Calculated properties

| Formula | Space group | Case | Theory | Formation energy from the elements [eV per atom] |
|---|---|---|---|---|
| InGdO3 | Ia-3 | random mixed crystal | r2SCAN meta-GGA | -2.74 |
| Mo(Se0.8835Te0.1165)2 | P63/mmc | random mixed crystal | r2SCAN+rVV10 | -0.70 |
| LaV0.5Cr0.5O3 | P21/c | random mixed crystal | r2SCAN+U | -3.23 |
| ordered Cd0.5Zn0.5Se | P-4m2 | - | r2SCAN+rVV10 | -0.76 |